Calculated properties

crystal, system, theory, remark, result
reaction SiF3N(CH3)2* → N(CH3)2* + SiF3* on Si-terminated MnP-type RhSi(011) (axes b < a < c), -, harmonic transition-state theory on RPBE//rev-vdW-DF2, "the reactant is unbound in this method, so this means little", log10 of the rate constant of the forward reaction in s⁻¹ at 200 °C 7.9; log10 of the rate constant of the forward reaction in s⁻¹ at 300 °C 8.7; log10 of the rate constant of the forward reaction in s⁻¹ at 400 °C 9.2
aqueous Ga–As oxidation reaction between H2O2 and the Ga(OH)2(H2O)–AsH2 molecular cluster model of GaAs, "etchant conc. 1 M, multistep oxidation, 0 extra explicit H2O", LC-ωPBE-D3(BJ)/SMD//B3LYP-D4, this method missed its lab check; includes the metal's uptake of water; the metal may hold too few waters, "Gibbs energy change ΔG for forming the prereaction complex from the separated reactants at 25 °C 19.2 kJ/mol; Gibbs energy of the first transition state relative to the separated reactants (Ga-O forms, Ga-O breaks and H transfer, 25 °C) 70.7 kJ/mol; relative free energy of the pre-cleavage intermediate carrying a new non-aqua ligand on the metal (25 °C, sum of isolated reactants set to zero) 19.0 kJ/mol; Gibbs energy of the second transition state relative to the separated reactants (Ga-O forms, As-O forms, Ga-As breaks, O-O breaks and 2 H transfers, 25 °C) 145.8 kJ/mol; free energy of the product complex with respect to the isolated reactants at 25 °C -304.7 kJ/mol"
clean Cu(111) surface, "isopropanol adsorbed, slab cell with a surface area of 0.88 nm²", optB88-vdW//r2SCAN+rVV10, not checked against measurements, "adsorption energy for molecular (undissociated) adsorption, negative if favourable -0.60 eV"
wurtzite-structure Al0.75Sc0.25N with 6.25% anion-site occupancy by oxygen and 2.08% charge-compensating metal-site vacancies, "(0001) film, -3% biaxial strain, one Al35Sc12N45O3 SQS", PBEsol, the same calculation in r2SCAN+rVV10 missed its lab check, "electronic dielectric constant in the basal plane 5.04; electronic contribution-only relative permittivity ε∞,33, 3 ∥ c 5.23"